{"formula": "Mo (molybdenum)", "sg": "Im-3m, cubic", "case": "vacancy, in a larger cell of 250 sites", "xc": "DFT-PBEsol", "remark": "the same calculation in r2SCAN missed its lab check on diffusion in compounds, but not in pure metals", "E_form [eV]": 2.98}
{"formula": "NH2 on the hydroxylated (0001) face of alpha-phase Al2O3 bearing 15.3 bridging OH nm⁻²", "case": "coverage 0.73 per nm², intact", "xc": "r2SCAN+rVV10", "N-H(ads)···O hydrogen bond length (shortest, H···O) [Å]": 1.95, "largest N-H bond length change, adsorbed minus free molecule [Å]": 0.009}
{"formula": "the reaction Rh(EtCp)(chd)(g) + 9/4 CH3CH2OH(g) → Rh(s) + 9/4 CH2CO(g) + 13/2 C2H4(g)", "case": "chd: 1,3-cyclohexadiene", "xc": "ωB97M(2) with measured sublimation enthalpies", "remark": "the same calculation in ωB97M-V missed its lab check", "enthalpy of reaction at 298 K [eV]": 6.48}
{"formula": "gas-phase reaction PtCl2(CO)2 → PtCl(CO)2 + Cl", "xc": "a collision-limit estimate on PBE0-D3(BJ) with Lindemann falloff", "remark": "not checked against measurements", "upper bound on the rate constant as log10(k/s⁻¹), 300 °C, 100 Pa N2": -11.6}
{"formula": "amorphous Si3N4 with 4.3 NH2 and 4.3 NH per nm² versus amorphous SiO2 with 4.1 OH per nm²", "case": "initial uptake of tricarbonyl(trimethylenemethane)ruthenium after the inhibitor acetic acid (100 Pa; a layer with a one-molecule gap in each cell wherever it stays), precursor at 10 Pa", "xc": "transition-state theory on ωB97M-V//r2SCAN+rVV10 (no better than guessing on published processes)", "remark": "r2SCAN+rVV10 missed its lab check on sticking probabilities; first steps on ideal surfaces, not a film's selectivity; one patch of a glass that a learned potential made; the limits are for a further step that takes 1 s or no time; the reference surface relaxed to a lower form; the slab has a lower form; this approach missed its lab check on selectivity; uptake on Si3N4 may be too low", "lower bound on log₁₀(r_Si3N4/r_SiO2) at 250 °C": -0.6, "upper bound of the log10 uptake-rate ratio of Si3N4 to SiO2 at 250 °C": 1.7}
{"formula": "magnesium-doped wurtzite ZnO (50% of cation sites)", "case": "(0001) film at -2% biaxial strain, one quasi-random Zn24Mg24O48 cell", "xc": "r2SCAN+rVV10", "density (ρ) [g/cm³]": 4.394, "effective polar-mode frequency perpendicular to the c-axis [1/cm]": 476, "effective polar phonon frequency along c [1/cm]": 450}
{"formula": "monoclinic HfO2", "sg": "P21/c", "case": "C on O's site next to F on O's site, charge +2, spin 1/2, on the O site with 3 Hf at a mean 2.08 Å and the O site with 3 Hf at a mean 2.08 Å, about C1 symmetry, nucleus: F with 3 Hf at 2.15 to 2.25 Å, part of the defect, 2.74 Å from the atom with the most spin", "xc": "PBEsol on HSE06 geometries", "Voronoi spin population of the atom [electrons]": 0.015}
{"formula": "the reaction CH3C(CH)O* → CH3C(C)O* + H* on Ni(111)", "xc": "harmonic transition-state theory on rev-vdW-DF2", "remark": "this method missed its lab check on barriers", "base-10 logarithm of the forward reaction rate constant in s⁻¹ at 200 °C": 7.8, "base-10 logarithm of the forward reaction rate constant in s⁻¹ at 300 °C": 8.7, "base-10 logarithm of the forward reaction rate constant in s⁻¹ at 400 °C": 9.4, "log10 of the reverse rate coefficient in s⁻¹ per surface site at 300 °C, for unit coverages of the reacting species": 7.9}